According to HSE06@PBE, ordered ZnTe0.25S0.25Se0.5 (Pm) has a calculated smallest direct gap of 1.629 eV. According to HSE06@PBE, Cd2SSe (Cm) has a calculated smallest direct gap of 1.604 eV. According to HSE03, GeBiSbTe4 (R-3m) (ε_[1-100] = +1%, uniaxial) has a calculated smallest direct gap of 0.604 eV. Experimentally, unstrained GeBiSbTe4 (trigonal, R-3m) has a band gap of 0.2 eV. According to B3PW91, SnPbSi6 (P-42m) has a calculated smallest direct gap of 0.750 eV. At the HSE06@PBE level, Tl2Te5 (I4/m) shows a calculated smallest direct gap of 0.617 eV. At the HSE06@PBE level, ordered Ge0.5Si0.5O2 (C2221) (+1.2% shear, axes [010] and [100]) shows a calculated smallest direct gap of 5.942 eV. According to HSE06@PBE, SbSI (P21/m) (ε_[100] = -1.5%, uniaxial) (remark: doubtful: the cells may differ in a second way, such as a distortion that only some of them made, so their differences needn't come from the stated change) has a calculated smallest direct gap of 2.146 eV. Experimentally, unstrained SbSI (phase not stated) has a smallest direct gap of 2.03 eV (thermoabsorption). At the B3LYP level, Al3As2Sb (I-4m2) shows a calculated smallest direct gap of 2.453 eV.